Computed values

DFT-HSE06 run on α-quartz GeO2 (space group P3121), interstitial W (remark: a lower state may be missing; a charge may not be stable; this method missed its lab check on levels) finished: zero phonon line (electron capture at charge +3) = 3.31 eV, relaxation energy (electron capture at charge +3) = 1.54 eV, emission peak if radiative (electron capture at charge +3) = 1.78 eV, emission width at 300 K (electron capture at charge +3) = 0.73 eV
r2SCAN molecular dynamics run on β-Si3N4(0001) with 6.0 F and 6.0 NH per nm², recoil ejection of SiF from the surface, kick along the outward normal to the group SiF as a whole, which has 3 Si-N bonds to the surface and whose Si lies 1.28 Å below the highest atom, 1.50 nm² cell at 0 K, one trajectory after a recoil of 21.86 eV finished: magnetic moment within the SiF's atomic spheres (at 76.17 fs) = 0.17 μB, magnetic moment within the SiF's atomic spheres (at 119.61 fs) = 0.02 μB
HSE06 ΔSCF on r2SCAN+rVV10 geometries run on SiO2(101) (α-cristobalite, single SiOH: 4.9 nm⁻²), Cl atom (bonded to Al; accepting an H bond from O; one of 2 alike) of intact adsorbed AlCl3, coverage 0.61 per nm² (remark: not checked against measurements) finished: core-level Cl 2p3/2 binding-energy shift (relative to Cl bonded to Al in gaseous AlCl3) = -1.41 eV
PBEsol on r2SCAN geometries run on single interstitial Cu atom in a-Ta4N, relaxed from the largest voids, mean over sites (remark: the same calculation in r2SCAN missed its lab check; a learned potential made the glass; single hops understate the barrier to diffusion) finished: barrier of the easiest single hop = 2.08 eV, solution energy at the easiest hop's saddle (against bulk Cu) = 1.75 eV
r2SCAN+rVV10 run on one Li atom on free-standing pristine monolayer 1H-WS2, at the transition state for passing through finished: deformation energy of the sheet = 2.99 eV
optB88-vdW//r2SCAN+rVV10 run on pristine Ru(0001), reaction Hf(NMe2)4 → Hf(NMe2)3* + NMe2* (Hf(NMe2)4 = tetrakis(dimethylamido)hafnium) at a full inhibitor layer of iodoethane (bound by EtI → C2H4* + I* + ½ H2; 2.5 per nm²), less one molecule per cell,, 1.57 nm² cell (remark: not checked against measurements; the inhibitors move aside, over an unknown barrier) finished: transition-state energy (relative to the separated reactants) = -0.42 eV, activation barrier (from the adsorbed state) = 0.40 eV, shift of the transition-state energy by the inhibitor (inhibited less uninhibited surface, each at its best site) = 2.14 eV, reaction energy (from the separated reactants to the adsorbed products) = -0.95 eV
a mean-field microkinetic model on optB88-vdW//rev-vdW-DF2 (worse than guessing on published processes) run on two-step (AB) thermal ALD of Mo on single-crystal Mo(110), A = MoOF4, B = N2H4, doses: 10 Pa for 2 s then 100 Pa for 10 s, with 5 s purges (remark: this model missed its lab check; saturation is unsure, as dense layers rebuild the surface; no growth of Mo, with solid MoN favoured; that may be false, as this functional puts deposition too far uphill; not yet steady) finished: net Mo growth per cycle (100 °C) = 0.00 atoms/nm²
ωB97M-V//PBE0-D3(BJ) run on the gas-phase reaction Cu(hfac)2 + HF → CuF(hfac) + Hhfac, hfac: hexafluoroacetylacetonato (remark: not checked against measurements) finished: reaction enthalpy at 298 K = 98.3 kJ/mol, Gibbs energy of reaction at 298 K and 1 bar = 77 kJ/mol, Gibbs energy of reaction at 500 K and 1 bar = 60 kJ/mol, Gibbs energy of reaction at 700 K and 1 bar = 44 kJ/mol
DFT-HSE06 run on cubic yttrium sesquioxide, Pd-on-Y substitution, on the 8a site with 6 O neighbours at a mean 2.28 Å finished: zero phonon line (electron capture at charge 0) = 3.19 eV, relaxation energy (electron capture at charge 0) = 1.50 eV, mean phonon energy (electron capture at charge 0) = 61 meV, lower bound on the Huang Rhys factor (electron capture at charge 0) = 24.5, classical barrier to nonradiative capture (electron capture at charge 0) = 0.47 eV, emission peak if radiative (electron capture at charge 0) = 1.68 eV
PBE0-D3(BJ) run on gas-phase reaction InMe2(dmp) + NH3 → InMe(NH2)(dmp) + CH4, dmp: 3-dimethylaminopropyl (remark: not checked against measurements) finished: reaction enthalpy at 298 K = -37.8 kJ/mol, reaction entropy at 298 K and 1 bar = -12 J/(mol K)
RPBE//rev-vdW-DF2 run on reaction Rh(Me-amd)(CO)2* → Rh(CH3NC(CH3)NCH2)(CO)2* + H* on Al/Rh-terminated RhAl(110), Me-amd: N,N'-dimethylacetamidinate (remark: this method puts whole depositions too far uphill) finished: reaction energy (each species adsorbed separately) = 0.00 eV
r2SCAN-D4/SMD//B3LYP-D4 run on the aqueous cleavage of the Si-N bond of SiF3-NHSiH3 (a cluster model of silicon nitride) by HF2⁻ with NH4⁺, 3 further explicit waters, etchant at 1 mol/L, its parts already together, associative path (remark: this method missed its lab check; no saddle was found, so a constrained structure stands in for it) finished: Gibbs energy of the fourth transition state relative to the separated reactants (Si-N breaks, 25 °C) = -51.5 kJ/mol